Simulation summary

formula  space group  system  method  remark  surface energy [J/m²]
CoNiZn2  Fm-3m, No. 225  (110) surface, 4.0 Å thick  DFT-PBEsol  -  1.79
MgYCu2  Fm-3m, No. 225  (110) surface, 7.0 Å thick  DFT-PBEsol  -  1.20
Pd3Au4Cu  C2/m, No. 12  (010) surface, 10.0 Å thick  DFT (LDA)  doubtful: it includes the strain energy of another functional's geometry  1.98
Co2Cu5  C2/m  (001) surface, 7.6 Å film  EAM (force field)  -  2.20
Pd8AgTe2  C2/m  (100) surface, 13.8 Å film  PET-MAD-S 1.6 (machine-learned potential)  -  0.70
ZrNb2C2  Immm, No. 71  (100) surface, 4.8 Å thick  DFT-HSE06  doubtful: it includes the strain energy of another functional's geometry  3.37
Hf2Zn2Ga  P4/mbm, No. 127  (100) surface, 6.4 Å thick  SevenNet-l3i5 (machine-learned potential)  -  1.29
SrCa3Zn2  P4/mmm  (101) surface, 14.3 Å film  r2SCAN+D3(BJ)-ATM  doubtful: it includes the strain energy of another functional's geometry  0.80